DFT results

formula	space group	case	method	remark	result
VSnS4	P2/m	-1.5% (100) biaxial strain	PBE+D3(BJ)	-	longest distance from V to its first shell of neighbours 2.388 Å; strain normal to the (100) plane 1.575 %
TiV2NbO8	Pm	+2% (010) biaxial strain	GGA-PBEsol	-	longest distance from V to its first shell of neighbours 1.978 Å; strain normal to the (010) plane -1.323 %
Hf2VS6	C2/m	+3.6% (010) biaxial strain	PBE+D3(BJ)	-	longest distance from V to its first shell of neighbours 2.431 Å; strain normal to the (010) plane -0.742 %
VNbO4	Cmmm	+2% (010) biaxial strain	GGA-PBEsol	-	longest distance from V to its first shell of neighbours 2.003 Å; strain normal to the (010) plane -0.923 %
Li2VSe2	Fmm2	+1% (001) biaxial strain	GGA-PBEsol	-	longest distance from V to its first shell of neighbours 2.509 Å; strain normal to the (001) plane -0.835 %
Li3VO4	Pmn21	-	GGA-PBEsol	-	longest distance from V to its first shell of neighbours 1.720 Å
NbVP2	Imm2	-	GGA-PBE	-	longest distance from V to its first shell of neighbours 2.454 Å
W3VS8	Pmm2	uniaxial strain ε = +1.6% along [100]	PBE+D3(BJ)	-	longest distance from V to its first shell of neighbours 2.359 Å; mean transverse strain -0.271 %
VHf2NbC4	Pmmm	-2% (001) biaxial strain	r²SCAN	-	longest distance from V to its first shell of neighbours 2.203 Å; strain normal to the (001) plane 1.109 %
TiVCo2Si2	Pmn21	-	GGA-PBE	-	longest distance from V to its first shell of neighbours 2.833 Å
HfTi2VO8	P2	-1% uniaxial strain along [010]	LDA	-	longest distance from V to its first shell of neighbours 1.927 Å; mean transverse strain 0.449 %
VMoCo2Si2	Pmn21	-1.5% (001) biaxial strain	GGA-PBEsol	-	longest distance from V to its first shell of neighbours 3.160 Å; strain normal to the (001) plane 1.233 %
VTi3Si4	Pmmm	+1% (001) biaxial strain	GGA-PBEsol	-	longest distance from V to its first shell of neighbours 2.796 Å; strain normal to the (001) plane -0.942 %
TiVO4	Pnc2	-1.2% (100) biaxial strain	GGA-PBEsol	-	longest distance from V to its first shell of neighbours 1.979 Å; strain normal to the (100) plane 1.043 %
CrVS4	P2/m	-1.5% (001) biaxial strain	PBE+D3(BJ)	-	longest distance from V to its first shell of neighbours 2.324 Å; strain normal to the (001) plane 1.337 %
vanadium(V) oxyfluoride (VOF3)	P21/c	-1.5% (010) biaxial strain	PBE+D3(BJ)	-	longest distance from V to its first shell of neighbours 1.875 Å; strain normal to the (010) plane 1.053 %
VWC	Pmn21	-	GGA-PBE	-	longest distance from V to its first shell of neighbours 2.057 Å
GaVTe4	P2/m	uniaxial strain ε = -0.5% along [001]	PBE+D3(BJ)	-	longest distance from V to its first shell of neighbours 2.715 Å
V2TaNbO8	Imm2	-	GGA-PBE	-	longest distance from V to its first shell of neighbours 2.038 Å
vanadium dioxide (VO2)	Pmc21	-	GGA-PBE	not the ground state	longest distance from V to its first shell of neighbours 2.048 Å
HfVRe	Imma	uniaxial strain ε = +1% along [100]	GGA-PBEsol	-	longest distance from V to its first shell of neighbours 2.606 Å; mean transverse strain -0.308 %
HfV3Si4	Pmm2	-1% biaxial strain in the (100) plane	GGA-PBE	-	longest distance from V to its first shell of neighbours 3.210 Å; strain normal to the (100) plane 1.535 %
WVO4	Cmmm	uniaxial strain ε = -1.2% along [100]	GGA-PBE	-	longest distance from V to its first shell of neighbours 1.997 Å; mean transverse strain 0.295 %